| formula | system | theory | remark | result |
|---|---|---|---|---|
| clean tungsten (110) versus OH-terminated amorphous HfO2 (6.7 OH/nm²) | initial uptake of tetrakis(dimethylamido)hafnium after the inhibitor benzaldehyde (100 Pa; a full layer wherever it stays), partial pressure of the precursor: 10 Pa | transition-state theory on optB88-vdW//r2SCAN+rVV10 (no better than guessing on published processes) | r2SCAN+rVV10 missed its lab check on sticking probabilities; first steps on ideal surfaces, not a film's selectivity; one patch of a glass that a learned potential made; this approach missed its lab check on selectivity; uptake on W(110) may be too high | log10 of the uptake rate on W(110) over that on HfO2 (150 °C) -4.8; log10 of the uptake rate on W(110) over that on HfO2 (250 °C) -5.9; log10 of the uptake rate on W(110) over that on HfO2 (350 °C) -6.7 |
| gaseous Fe(OAc)2 | name: bis(acetato)iron | PBE0-D3(BJ)//ωB97X-D3(BJ) | not checked against measurements | vertical ionization energy 8.48 eV; adiabatic ionization energy 7.98 eV; vertical electron affinity 0.22 eV; adiabatic electron affinity (the anion is rearranged) 0.79 eV; anion vertical detachment energy (the anion is rearranged) 1.96 eV |
| the gas-phase dissociative electron attachment e⁻ + As2H4 → AsH2AsH⁻ + H | parent molecule: diarsane | ωB97M-V//ωB97X-D3(BJ) | not checked against measurements | thermochemical threshold energy at 0 K 1.52 eV |
| bare Co(0001) | surface Co atom (bonded to 9 Co, and to Si and Cl of the adsorbate; 0.2 Å above the adsorbate-free surface's top heavy atom; one of 3 alike) beside reacted Si2Cl6 (split into Cl3Si2 (on Co) and 3 × Cl (on Co)), coverage 1.19 per nm² | RPBE ΔSCF on r2SCAN+rVV10 geometries | its lab check passed, but had no case like this; its calibration, in a metal, may not carry over; other products may be lower; about the mean of a spin-split line | core-level Co 2p3/2 binding energy (from the Fermi level, calibrated to one measured line) 778.12 eV |